Simulation summary

r2SCAN+rVV10 gives Sc₃UZrS₅ (#160) an enthalpy of formation of -1.96 eV atom⁻¹.

r2SCANh gives BaHgO₂ (#182) an enthalpy of formation of -1.72 eV atom⁻¹.

PBE predicts that K2NiCl6 (Fm-3m) has an enthalpy of formation of -1.19 eV atom⁻¹.

vdW-DF-cx predicts that magnesium hydroxide (Mg(OH)₂) (#31) has an enthalpy of formation of -1.72 eV atom⁻¹. In the lab, Mg(OH)2 (brucite, P-3m1) shows a formation enthalpy of -924.66 kJ/mol, or -1.9167 eV/atom (298.15 K).

r2SCAN predicts that NaMnAsPO₇ (#1) has an enthalpy of formation of -1.99 eV atom⁻¹.

PBE gives LiMnCrO4 (Imma) an enthalpy of formation of -1.98 eV atom⁻¹.

PBE predicts that pyrite-type platinum diphosphide (#205) has an enthalpy of formation of -0.72 eV atom⁻¹.

r2SCAN gives HgPtF₆ (#148) an enthalpy of formation of -1.55 eV atom⁻¹.